First-principles data

Within r2SCAN meta-GGA, Pr2US5 (Pnma) is found to have an effective DOS Nv (T = 300 K) of 9.9e+19 cm^-3, an E(VB) − E(VB−1) in the spin channel of the valence-band maximum of 0.00 eV and an energy offset to the valence-band maximum of the other spin channel of 1.06 eV. Ra2MoF8 (C2/m, No. 12) was studied in r²SCAN+U, where its effective DOS Nv (T = 300 K) equals 1e+21 cm^-3, its E(VB) − E(VB−1) in the spin channel of the valence-band maximum equals 0.26 eV and its energy offset to the valence-band maximum of the other spin channel equals 1.71 eV. C3H7O8Yb (P-1, No. 2) was studied in r²SCAN+rVV10, where its effective DOS Nv (T = 300 K) equals 1.7e+21 cm^-3, its E(VB) − E(VB−1) in the spin channel of the valence-band maximum equals 0.00 eV and its energy offset to the valence-band maximum of the other spin channel equals 0.26 eV. La5Mo4O16 (P1, No. 1) was studied in r²SCAN+U, where its effective DOS Nv (T = 300 K) equals 1.8e+20 cm^-3, its E(VB) − E(VB−1) in the spin channel of the valence-band maximum equals 0.19 eV and its energy offset to the valence-band maximum of the other spin channel equals 0.47 eV. K2UBr2Cl4 (C2/m, No. 12) was studied in r²SCAN+U, where its effective DOS Nv (T = 300 K) equals 5e+20 cm^-3, its E(VB) − E(VB−1) in the spin channel of the valence-band maximum equals 0.00 eV and its energy offset to the valence-band maximum of the other spin channel equals 1.12 eV. CaIrF6 (R-3) was studied in r2SCAN meta-GGA, where its effective DOS Nv (T = 300 K) equals 1.7e+21 cm^-3, its E(VB) − E(VB−1) in the spin channel of the valence-band maximum equals 0.00 eV and its energy offset to the valence-band maximum of the other spin channel equals 0.30 eV. Within r²SCAN+U, Pb2MnUO6 (C2/m, No. 12) is found to have an effective DOS Nv (T = 300 K) of 9.8e+19 cm^-3, an E(VB) − E(VB−1) in the spin channel of the valence-band maximum of 0.39 eV and an energy offset to the valence-band maximum of the other spin channel of 0.94 eV. Within r2SCAN meta-GGA, KTlAgF6 (C2) is found to have an effective DOS Nv (T = 300 K) of 6.9e+20 cm^-3, an E(VB) − E(VB−1) in the spin channel of the valence-band maximum of 0.93 eV and an energy offset to the valence-band maximum of the other spin channel of 0.13 eV. Tl3PuF7 (Cm, No. 8) was studied in r2SCAN meta-GGA, where its effective DOS Nv (T = 300 K) equals 8e+20 cm^-3, its E(VB) − E(VB−1) in the spin channel of the valence-band maximum equals 0.01 eV and its energy offset to the valence-band maximum of the other spin channel equals 0.65 eV. Within r²SCAN+U, Na2Mn3O7 (P-1, No. 2) is found to have an effective DOS Nv (T = 300 K) of 9.2e+20 cm^-3, an E(VB) − E(VB−1) in the spin channel of the valence-band maximum of 0.01 eV and an energy offset to the valence-band maximum of the other spin channel of 0.57 eV. Within r2SCAN meta-GGA, Cs2KPbF8 (P2/m) is found to have an effective DOS Nv (T = 300 K) of 4.1e+20 cm^-3, an E(VB) − E(VB−1) in the spin channel of the valence-band maximum of 0.05 eV and an energy offset to the valence-band maximum of the other spin channel of 0.13 eV. MgMn4O8 (Imm2) was studied in r²SCAN+U, where its effective DOS Nv (T = 300 K) equals 1.9e+20 cm^-3, its E(VB) − E(VB−1) in the spin channel of the valence-band maximum equals 1.44 eV and its energy offset to the valence-band maximum of the other spin channel equals 0.09 eV. Within r²SCAN+U+rVV10, K3TlFe2Cl9 (Cm, No. 8) is found to have an effective DOS Nv (T = 300 K) of 5.5e+20 cm^-3, an E(VB) − E(VB−1) in the spin channel of the valence-band maximum of 0.48 eV and an energy offset to the valence-band maximum of the other spin channel of 0.23 eV. Within r²SCAN+rVV10, CsCdPdBr6 (C2) is found to have an effective DOS Nv (T = 300 K) of 3.2e+20 cm^-3, an E(VB) − E(VB−1) in the spin channel of the valence-band maximum of 0.73 eV and an energy offset to the valence-band maximum of the other spin channel of 0.78 eV. Ag5PdF8 (I-4, No. 82) was studied in r2SCAN meta-GGA, where its effective DOS Nv (T = 300 K) equals 3.3e+20 cm^-3, its E(VB) − E(VB−1) in the spin channel of the valence-band maximum equals 0.28 eV and its energy offset to the valence-band maximum of the other spin channel equals 0.17 eV. Within r²SCAN+U+rVV10, Tl2LaMnBr8 (P-1) is found to have an effective DOS Nv (T = 300 K) of 7.4e+19 cm^-3, an E(VB) − E(VB−1) in the spin channel of the valence-band maximum of 0.10 eV and an energy offset to the valence-band maximum of the other spin channel of 0.03 eV. Cs2RbVCl6 (Fm-3m, No. 225) was studied in r²SCAN+U+rVV10, where its effective DOS Nv (T = 300 K) equals 6.8e+20 cm^-3, its E(VB) − E(VB−1) in the spin channel of the valence-band maximum equals 0.00 eV and its energy offset to the valence-band maximum of the other spin channel equals 0.94 eV. K2Li2IrO4 (C2/m, No. 12) was studied in r2SCAN meta-GGA, where its effective DOS Nv (T = 300 K) equals 1.8e+20 cm^-3, its E(VB) − E(VB−1) in the spin channel of the valence-band maximum equals 0.45 eV and its energy offset to the valence-band maximum of the other spin channel equals 0.15 eV. SnRuIrO6 (P42nm, No. 102) was studied in r2SCAN meta-GGA, where its effective DOS Nv (T = 300 K) equals 1.8e+20 cm^-3, its E(VB) − E(VB−1) in the spin channel of the valence-band maximum equals 0.00 eV and its energy offset to the valence-band maximum of the other spin channel equals 0.26 eV. Cd2UF8 (I-42m, No. 121) was studied in r²SCAN+U, where its effective DOS Nv (T = 300 K) equals 8.6e+20 cm^-3 and its E(VB) − E(VB−1) in the spin channel of the valence-band maximum equals 0.18 eV. Within r²SCAN+U, La2CuCoO6 (P21/c, No. 14) is found to have an effective DOS Nv (T = 300 K) of 2.8e+19 cm^-3, an E(VB) − E(VB−1) in the spin channel of the valence-band maximum of 0.00 eV and an energy offset to the valence-band maximum of the other spin channel of 0.16 eV. Within r2SCAN meta-GGA, Sr2PuHfO6 (C2/m) is found to have an effective DOS Nv (T = 300 K) of 6.6e+20 cm^-3, an E(VB) − E(VB−1) in the spin channel of the valence-band maximum of 0.04 eV and an energy offset to the valence-band maximum of the other spin channel of 1.86 eV. Within r2SCAN meta-GGA, KRaAmWO6 (F-43m, No. 216) is found to have an effective DOS Nv (T = 300 K) of 2.1e+20 cm^-3, an E(VB) − E(VB−1) in the spin channel of the valence-band maximum of 0.00 eV and an energy offset to the valence-band maximum of the other spin channel of 2.20 eV. Ca2ScNpN4 (P2/m, No. 10) was studied in r2SCAN meta-GGA, where its effective DOS Nv (T = 300 K) equals 9e+19 cm^-3, its E(VB) − E(VB−1) in the spin channel of the valence-band maximum equals 0.73 eV and its energy offset to the valence-band maximum of the other spin channel equals 1.21 eV. SnW3(PO4)6 (P1, No. 1) was studied in r²SCAN+U, where its effective DOS Nv (T = 300 K) equals 8e+20 cm^-3, its E(VB) − E(VB−1) in the spin channel of the valence-band maximum equals 0.03 eV and its energy offset to the valence-band maximum of the other spin channel equals 2.16 eV. K2MnSi4O10 (P-1, No. 2) was studied in r²SCAN+U, where its effective DOS Nv (T = 300 K) equals 5.6e+20 cm^-3, its E(VB) − E(VB−1) in the spin channel of the valence-band maximum equals 0.04 eV and its energy offset to the valence-band maximum of the other spin channel equals 1.79 eV. Within r²SCAN+U, Rb2LiVCl6 (C2/m, No. 12) is found to have an effective DOS Nv (T = 300 K) of 2.1e+20 cm^-3, an E(VB) − E(VB−1) in the spin channel of the valence-band maximum of 0.01 eV and an energy offset to the valence-band maximum of the other spin channel of 0.81 eV. Y4Ni3MnO12 (P-1, No. 2) was studied in r²SCAN+U, where its effective DOS Nv (T = 300 K) equals 3e+19 cm^-3, its E(VB) − E(VB−1) in the spin channel of the valence-band maximum equals 0.00 eV and its energy offset to the valence-band maximum of the other spin channel equals 0.58 eV. Ba2CuAlF9 (P21, No. 4) was studied in r2SCAN meta-GGA, where its effective DOS Nv (T = 300 K) equals 5.5e+20 cm^-3, its E(VB) − E(VB−1) in the spin channel of the valence-band maximum equals 0.00 eV and its energy offset to the valence-band maximum of the other spin channel equals 0.69 eV. Within r2SCAN meta-GGA, GaAm3O6 (Cmc21) is found to have an effective DOS Nv (T = 300 K) of 7.5e+19 cm^-3, an E(VB) − E(VB−1) in the spin channel of the valence-band maximum of 0.12 eV and an energy offset to the valence-band maximum of the other spin channel of 2.83 eV. Sr6ScCr(BO3)6 (R-3, No. 148) was studied in r²SCAN+U, where its effective DOS Nv (T = 300 K) equals 1.3e+21 cm^-3, its E(VB) − E(VB−1) in the spin channel of the valence-band maximum equals 0.00 eV and its energy offset to the valence-band maximum of the other spin channel equals 0.54 eV. Within r2SCAN meta-GGA, Na2ZnRh2O6 (C2/m) is found to have an effective DOS Nv (T = 300 K) of 4.6e+19 cm^-3, an E(VB) − E(VB−1) in the spin channel of the valence-band maximum of 0.30 eV and an energy offset to the valence-band maximum of the other spin channel of 0.32 eV.